First-principles data

Q: What does DFT-r2SCAN give for the neodymium copper oxide NdCuO3 [Pbcm]?
A: The bulk modulus is 137 GPa.

Q: What does r2SCAN+rVV10 give for the Mg-In-Bi compound Mg5InBi4 [P-3m1]?
A: The bulk modulus is 40 GPa.

Task: estimate the DFT-r2SCAN result for Mg7MnInGa7Al8O32 [P1].
Answer: bulk modulus 202 GPa

Q: What does DFT-r2SCAN give for Fe6GeSb3 [R3m]?
A: The bulk modulus is 106 GPa.

Task: estimate the DFT-r2SCAN result for Zr3Re5Co [R-3].
Answer: bulk modulus 241 GPa

Task: estimate the DFT-r2SCAN result for Rb3LiZn2Mo4O16 [I-42d].
Answer: bulk modulus 29 GPa

Task: estimate the DFT-r2SCAN result for LiCuO2 [R-3m].
Answer: bulk modulus 134 GPa

Q: What does DFT-r2SCAN give for the tantalum tungsten carbide Ta4WC4 [P4/nmm]?
A: The bulk modulus is 330 GPa.